First-principles data

H6 In1 Na1 Ru1 [P312]; HSE06; computed E_gap 3.27 eV
ordered BaAl0.5In1.5O4 [P3]; HSE06; computed E_gap 3.21 eV
Ga1 In5 N6 [P31m]; HSE12+SOC; computed E_gap 1.37 eV
Ni2 Si2 Ta1 [I4/mmm]; HSE12s; computed E_gap 0.00 eV
Cs1 Se2 Y1 [R3m], at the lattice parameters of CsScSe2; HSE06; computed E_gap 2.50 eV
Rh1 Y3 Zn2 [P4/mmm]; LDA; computed E_gap 0.00 eV
Al3 Pt1 [Pmmn]; PBEsol; computed E_gap 0.00 eV
Cu1 Ga1 Rh1 Ti1 [F-43m], at the lattice parameters of TiRhCuSn; BEEF-vdW; computed E_gap 0.00 eV
Nb11 Os1 [Immm], pressurized to 3 GPa; HISS; computed E_gap 0.00 eV
Ag1 La1 S3 Sr1 [C2/m]; HSE06; computed E_gap 1.94 eV
Na2PtS2 [Immm]; r2SCAN+SOC; computed E_gap 0.98 eV
K2NiCl4 [P4/mmm], on the lattice of K2PtCl4; TPSS; computed E_gap 0.49 eV
Mg3Y3RhSi2 [P-62m]; HSE12s; computed E_gap 0.00 eV
Br6 Ga1 In2 Na1 [R-3], at the lattice parameters of NaGaIn2Cl6; LDA; computed E_gap 1.24 eV
AgGa2SbSe2 [I-4m2]; HLE17; computed E_gap 0.00 eV
N3 Sc1 W1 [P2_1/m]; HSE06; computed E_gap 2.55 eV